Relaxed structures from a DFT study of the reaction Ru(EtCp)(dmpd)* → Ru(cyclo[C(CH2CH3)CCHCHCH])(dmpd)* + H* on Ru(10-15) precovered with 5.9 O per nm²

They can include metastable forms and reference structures, such as a clean host or a free molecule. Learned potentials proposed many of the starting structures, and made any amorphous part.

A slab (O10Ru100), relaxed in rev-vdW-DF2 with the first 50 atoms held:
110
Lattice="14.2115 0 0 -6.4626 11.9131 0 0 0 25" pbc="T T F"
Ru 7.378 0.919 6
Ru 6.086 3.301 6
Ru 4.793 5.684 6
Ru 3.501 8.067 6
Ru 2.208 10.449 6
Ru 0.273 0.148 6.134
Ru -1.02 2.53 6.134
Ru -2.312 4.913 6.134
Ru -3.605 7.296 6.134
Ru -4.897 9.678 6.134
Ru 4.793 1.058 6.803
Ru 3.501 3.441 6.803
Ru 2.208 5.824 6.803
Ru 0.916 8.206 6.803
Ru -0.377 10.589 6.803
Ru 11.899 0.287 6.937
Ru 10.607 2.67 6.937
Ru 9.314 5.053 6.937
Ru 8.022 7.435 6.937
Ru 6.729 9.818 6.937
Ru 2.208 1.198 7.607
Ru 0.916 3.581 7.607
Ru -0.377 5.963 7.607
Ru -1.669 8.346 7.607
Ru -2.962 10.729 7.607
Ru 9.314 0.427 7.741
Ru 8.022 2.81 7.741
Ru 6.729 5.192 7.741
Ru 5.437 7.575 7.741
Ru 4.144 9.957 7.741
Ru -0.377 1.338 8.411
Ru -1.669 3.72 8.411
Ru -2.962 6.103 8.411
Ru -4.254 8.485 8.411
Ru -5.547 10.868 8.411
Ru 6.729 0.567 8.544
Ru 5.437 2.949 8.544
Ru 4.144 5.332 8.544
Ru 2.852 7.714 8.544
Ru 1.559 10.097 8.544
Ru 11.25 1.477 9.214
Ru 9.957 3.86 9.214
Ru 8.665 6.242 9.214
Ru 7.372 8.625 9.214
Ru 6.08 11.008 9.214
Ru 4.144 0.706 9.348
Ru 2.852 3.089 9.348
Ru 1.559 5.471 9.348
Ru 0.267 7.854 9.348
Ru -1.026 10.237 9.348
Ru 8.668 1.623 10.001
Ru 7.374 3.99 9.998
Ru 6.088 6.373 9.997
Ru 4.781 8.769 10.02
Ru 3.501 11.153 10.039
Ru 1.562 0.835 10.107
Ru 0.261 3.235 10.132
Ru -1.007 5.605 10.14
Ru -2.337 7.987 10.099
Ru -3.608 10.38 10.138
Ru 6.089 1.768 10.786
Ru 4.778 4.125 10.779
Ru 3.478 6.525 10.791
Ru 2.183 8.89 10.794
Ru 0.895 11.281 10.807
Ru 11.861 3.346 10.911
Ru 10.589 5.737 10.922
Ru 9.283 8.131 10.938
Ru 7.992 10.5 10.911
Ru 13.168 0.972 10.958
Ru 3.47 1.873 11.644
Ru 2.13 4.277 11.599
Ru -0.384 9.035 11.624
Ru -1.691 11.443 11.631
Ru 9.267 3.525 11.727
Ru 7.999 5.84 11.739
Ru 0.932 6.644 11.673
Ru 10.592 1.186 11.802
Ru 6.713 8.231 11.789
Ru 5.468 10.65 11.81
Ru 0.961 2.02 12.292
Ru -4.322 11.552 12.343
Ru -0.416 4.406 12.389
Ru 5.464 6.104 12.44
Ru -1.732 6.736 12.366
Ru -3.125 9.21 12.414
Ru 6.658 3.751 12.546
Ru 2.976 10.813 12.598
Ru 8.09 1.183 12.659
Ru 4.157 8.416 12.676
Ru 11.21 4.602 13.121
Ru 9.891 6.869 13.088
Ru 8.706 9.365 13.095
Ru 12.647 2.137 13.246
O -1.506 8.478 13.241
Ru 7.435 11.804 13.197
Ru 5.607 1.517 13.319
Ru 4.19 3.701 13.277
Ru 2.852 6.215 13.299
Ru 1.645 8.541 13.307
Ru 0.234 11.038 13.313
O 9.785 0.664 13.557
O 5.841 7.697 13.58
O 4.577 10.152 13.577
O -1.409 3.978 14.087
O 5.841 3.263 14.335
O 7.112 0.755 14.388
O 3.189 4.871 14.494
O 0.698 9.561 14.5
O 13.157 0.868 14.61
